Crystal & Space group & Theory & Remark & Energy of mixing from MgTi2O5 and MgSn2O5 in the Cmcm structure [meV/atom] \\
\hline
SnTiMgO$_{5}$ & Cmc2$_{1}$, No. 36 & DFT (PBEsol) & doubtful: it includes the strain energy of another functional's geometry & 29.00 \\